Al$_{2}$BiLaO$_{6}$ (Imm2, no. 44) by DFT-PBEsol -> G$_{VRH}$ 108.5 GPa, Young's modulus (Voigt–Reuss–Hill average) 271.8 GPa, polycrystalline Poisson's ratio ν (Hill average) 0.252
GaCuSrN (P4/nmm, no. 129) by DFT-PBEsol -> G$_{VRH}$ 33.74 GPa, Young's modulus (Voigt–Reuss–Hill average) 89.34 GPa, C11 114.0 GPa, C12 61.64 GPa, C13 66.69 GPa, C33 151.5 GPa
BaSr5ZrO8 (Immm) by SevenNet-l3i5 (machine-learned potential) -> G$_{VRH}$ 49.50 GPa, Young's modulus (Voigt–Reuss–Hill average) 124.2 GPa, highest Gamma-point phonon wavenumber of the calculated cell 534.8 cm⁻¹, alloy formation enthalpy from the Fm-3m parent compounds Sr$_{6}$ZrO$_{8}$ and Ba$_{6}$ZrO$_{8}$ 16.57 meV atom⁻¹, polycrystalline Poisson's ratio ν (Hill average) 0.254, polycrystalline P-wave velocity 5.619 km s⁻¹
Ni$_{3}$Pd$_{2}$Co$_{3}$ (P3m1, no. 156) by SevenNet-l3i5 (machine-learned potential) -> G$_{VRH}$ 72.22 GPa, Young's modulus (Voigt–Reuss–Hill average) 197.6 GPa, C11 349.0 GPa, C12 210.4 GPa, C13 177.5 GPa, C33 418.1 GPa
BaLi$_{2}$O$_{2}$ (P-3m1, no. 164) by rigid-ion Morse (force field) -> G$_{VRH}$ 31.95 GPa, Young's modulus (Voigt–Reuss–Hill average) 82.76 GPa, C11 88.45 GPa, C12 41.97 GPa, C13 51.96 GPa, C33 168.4 GPa
AgYLaMg (P4mm, no. 99) by SevenNet-0 (machine-learned potential) -> G$_{VRH}$ 10.24 GPa, Young's modulus (Voigt–Reuss–Hill average) 28.42 GPa, C11 53.25 GPa, C12 38.13 GPa, C13 38.66 GPa, C33 45.72 GPa
Sn$_{5}$Ca$_{3}$ (Cmcm, no. 63) by SevenNet-0 (machine-learned potential) -> G$_{VRH}$ 5.28 GPa, Young's modulus (Voigt–Reuss–Hill average) 15.03 GPa, highest Gamma-point phonon wavenumber of the calculated cell 133.4 cm⁻¹, polycrystalline Poisson's ratio ν (Hill average) 0.422, polycrystalline P-wave velocity 2.750 km s⁻¹, transverse sound velocity v$_{t}$ of the polycrystalline aggregate 1.008 km s⁻¹
Na2SnI4 (Cmmm) by PET-OMat-S (machine-learned potential) -> G$_{VRH}$ 6.34 GPa, Young's modulus (Voigt–Reuss–Hill average) 15.95 GPa, polycrystalline Poisson's ratio ν (Hill average) 0.257, polycrystalline P-wave velocity 2.208 km s⁻¹, transverse sound velocity v$_{t}$ of the polycrystalline aggregate 1.263 km s⁻¹, Debye temperature Θ$_{D}$ from the average sound velocity 122.1 K